{"formula": "titanium vanadium oxide (Ti₃VO₈)", "sg": "C222", "case": "-1.5% biaxial strain in the (100) plane", "xc": "r2SCAN", "net spin moment [μB/atom]": 0.08}
{"formula": "Hf₂S₅TeV", "sg": "P3m1", "xc": "r2SCAN+rVV10", "net spin moment [μB/atom]": 0.13}